When F substituting for O (F_O) in tetragonal Rb2HgO2 in I4/mmm, no. 139 (1-in-18 replacement) is calculated with DFT-r2SCAN, the calculated widest band gap in the vicinity of the Fermi level is 1.441 eV and the calculated energy of the lowest unoccupied state relative to the highest occupied state is 1.441 eV. We ran DFT-HSE06 on a neutral As vacancy in Ga4AsSb3 in P-4m2 (32-atom cell) and found that its calculated energy of the lowest unoccupied state relative to the highest occupied state is 0.000 eV. When the (11-20) surface of trigonal PdNi3In6 in P3m1, no. 156 (8.8 Å slab) is calculated with DFT-HSE06 (remark: doubtful: it includes the strain energy of another functional's geometry), the γ_surf is 1.01 J m⁻². When Os substituting for Fe in K3NaFe2O8 in P-3m1 (1 in 4) is calculated with PBEsol+U, the cell spin magnetic moment is 8 μB and the largest local magnetic moment (spin contribution) is 1.824 μB. When a neutral Ni vacancy (12-fold site) in Ni5Si2 in Cccm (28-atom cell, Si-rich) is calculated with r²SCAN+rVV10, the defect formation energy is 0.63 eV. We ran optB88-vdW on V4CrW in P2/m and found that its cell volume per atom is 13.5 A^3/atom. When Se substituting for S (Se_S) (3-fold site) in rhombohedral Bi3S4 in R-3m, no. 166 (1-in-16 replacement) is calculated with PET-MAD-S 1.6 (machine-learned potential) (remark: doubtful: it includes the strain energy of another functional's geometry), the energy of substitution is -0.04 eV. When a neutral Bi-on-As antisite defect (Bi_As) in trigonal Y3As2Bi in P-3m1, no. 164 (relative to the pure elements, supercell of 24 atoms) is calculated with r²SCAN+SOC (remark: doubtful: it includes the strain energy of another functional's geometry), the defect formation energy is 1.74 eV.